Computed values

Formula  Symmetry  Functional  Result
In2SiF8  C2/m  r²SCAN+rVV10  energy of formation -2.86 eV/atom
Na7Al3O8  P-1  DFT-r2SCAN  electrons per atom (filled shells, Al 3p) 0.8; band centre from the valence band top (filled shells, Al 3p) -2.75 eV; electrons per atom (filled shells, O 2p) 5.3; band centre from the valence band top (filled shells, O 2p) -1.59 eV